Calculated properties

Within SevenNet-l3i5 (machine-learned potential), WSiC₂ (P6₃mc, no. 186) is found to have an elastic constant C44 of 51.92 GPa.

Ti₂ZrSrBa₂O₉ (P3̄m1, no. 164) was studied in MACE-MPA-0+D3(BJ) (machine-learned potential), where its elastic constant C44 equals 97.52 GPa, its frequency of the highest optical mode at Γ in the computed cell equals 781.0 cm-1, its Poisson's ratio (Hill) equals 0.251, its aggregate compressional wave velocity VP equals 7.223 km/s, its transverse acoustic velocity vT in polycrystalline form equals 4.163 km/s and its elastic Debye temperature θD equals 580.6 K.

Within MACE-MPA-0 (machine-learned potential), ZnMgSi₂O₆ (R3, no. 146) is found to have an elastic constant C44 of 55.92 GPa, a frequency of the highest optical mode at Γ in the computed cell of 749.5 cm-1, a Poisson's ratio (Hill) of 0.285, an aggregate compressional wave velocity VP of 8.252 km/s, a transverse acoustic velocity vT in polycrystalline form of 4.524 km/s and an elastic Debye temperature θD of 717.1 K.

Within MEAM (force field), NiFeMn₂ (P4mm, no. 99) is found to have an elastic constant C44 of 62.79 GPa, a Poisson's ratio (Hill) of 0.358, an aggregate compressional wave velocity VP of 5.284 km/s, a transverse acoustic velocity vT in polycrystalline form of 2.488 km/s and an elastic Debye temperature θD of 364.5 K.